Simulation summary

formula & space group & case & method & remark & result \\
\hline
NiAs-type SnIr & - & Ca atom occupying a Sn lattice site, Ca doping level: 6.25% & GGA-PBEsol & - & density of states within about 0.4 eV of the Fermi level 0.477 states/eV per atom \\
ZnPt₄La & F4̄3m & Ni atom occupying a Pt lattice site, 1 out of 16 & HSE & - & substitution energy 0.70 eV \\
Y₆AsSe₅ & C2/m & (010) facet, 6.0 Å thick film & GAM & - & calculated band gap 0.00 eV \\
AlCu₂Hf & P6₃/mmc & Si atom occupying an Al lattice site, 1 out of 8 & GGA-PBEsol & - & density of states within about 0.4 eV of the Fermi level 0.344 states/eV per atom \\
IrKCs₂H₆ & Fm3̄m & (110) facet, 12.4 Å thick film & LDA & - & ionization potential 3.61 eV \\
Fe6SiGe2 & P31m & neutral Fe vacancy (13-fold site), 27-atom cell, from the pure elements & MS-B86bl & doubtful: it includes the strain energy of another functional's geometry & defect formation energy 1.26 eV \\
AlGaO₃ & Cm & Hg atom occupying a Ga lattice site (site 2 of 3), 1 out of 9 & PET-OMat-S (machine-learned potential) & - & substitution energy 5.11 eV \\
Mo₂Hf₂C₃ & C2/m & (001) facet, 15.6 Å thick film & HSE12s & - & work function 3.92 eV \\
OsPuB₄ & Cmmm & (010) facet, 9.4 Å thick film & GGA-PBEsol & not the ground state & calculated band gap 0.00 eV \\
AuTa₄C₂P & P6̄m2 & neutral Au vacancy, 32-atom host supercell & r²SCAN & - & largest shift of a host atom 0.059 Å \\
NiCo₃As₃S₅ & R3 & neutral As vacancy, 24-atom host supercell & r²SCAN & - & mean outward shift of the defect site's first shell of neighbours -0.015 Å; largest shift of a host atom 0.185 Å \\
Ga7As5Sb2 & Cm & Te substituting for Sb (site 1 of 2), 1 in 6 & HSE & doubtful & substitution energy 0.42 eV \\
Ta3In & P4/mmm & (110) surface, 12.1 Å film & r2SCAN+D3(BJ) & - & work function 4.80 eV \\
FeMn₂Sr₃O₉ & P3m1 & Rb atom occupying a Sr lattice site (site 2 of 3), 1 out of 9 & LDA & doubtful: it includes the strain energy of another functional's geometry & substitution energy 4.79 eV \\
Hf4O5 & I4/m & - & mBEEF & - & density of states within about 0.4 eV of the Fermi level 0.306 states/eV per atom \\
Zn₅Pd₆Hf & Cmmm & neutral Pd vacancy (next to 2 Hf, 4 Pd and 6 Zn), 36-atom supercell, referenced to the pure elements & HSE & doubtful: it includes the strain energy of another functional's geometry & defect formation energy 2.27 eV \\
AgPd₂RhMg₄ & R3̄m & neutral Ag vacancy, 32-atom supercell, referenced to the pure elements & GGA-PBEsol & - & defect formation energy 0.60 eV \\
RhRu₃ & Imm2 & (100) facet, 8.1 Å thick film & SOGGA & doubtful: it includes the strain energy of another functional's geometry & surface energy 3.86 J/m² \\
Sn₃ZrS₆Te₂ & Cm & Br atom occupying a S lattice site (site 2 of 4), 1 out of 12 & r²SCAN & - & substitution energy -0.39 eV \\
zinc-blende GaSb & F-43m & Ru substituting for Ga, 1 in 16 & GGA-PBEsol & - & calculated gap between filled and empty levels 0.000 eV \\
TiAl (titanium aluminide) & P3m1 & Hf atom occupying a Ti lattice site (site 1 of 5), 1 out of 20 & GGA-PBEsol & - & substitution energy 0.18 eV \\
Al₂GaAs₂Sb & Imm2 & (010) facet, 18.5 Å thick film & r²SCAN & - & surface energy 0.86 J/m² \\
rock-salt calcium polonide & - & - & GAM & - & volume 37.6 Å³ per atom \\
Ruddlesden-Popper ZrBa₂O₄ & - & (100) facet, 6.3 Å thick film & r2SCAN+D3(BJ)-ATM & - & calculated smallest direct gap 2.958 eV \\
Sc₃CAs & Cmcm & La atom occupying a Sc lattice site (14-fold site), La doping level: 8.33% & r²SCAN & - & lattice constant a 3.568 Å; lattice constant b 11.30 Å; lattice constant c 8.937 Å; mean distance from the doped site to its 2 nearest neighbours 2.505 Å; change in volume per atom 4.013 % \\
Ni₅Fe & Cmmm & (010) facet, 20.8 Å thick film & MACE-MPA-0 (machine-learned potential) & - & surface energy 2.35 J/m² \\
Zn₇SSe₆ & Imm2 & neutral Se vacancy (site 3 of 3), 28-atom supercell, referenced to the pure elements & r2SCAN+D4 & - & defect formation energy 3.95 eV \\
Li (lithium) & - & (0001) surface slab, ≈15 Å thick, Li → Ag substitution at the outermost Li sites & GGA-PBEsol & - & work function 4.07 eV \\
orthorhombic NiTiSi & - & neutral Ti vacancy, 24-atom supercell, referenced to the pure elements & LDA & doubtful: it includes the strain energy of another functional's geometry & defect formation energy 4.07 eV \\
BaTiBi3 & P63/mmc & Rb substituting for Ba, 1 in 6 & r²SCAN & - & density of states within about 0.4 eV of the Fermi level 0.595 states/eV per atom \\
Zn₃Mg₂S₂Te₃ & R3m & (112̄0) facet, 8.4 Å thick film & GGA-PBEsol & - & ionization potential 5.60 eV \\
CdHgTe2 & Pnma & (001) surface, 6.0 Å film & WC & - & electron affinity 4.03 eV \\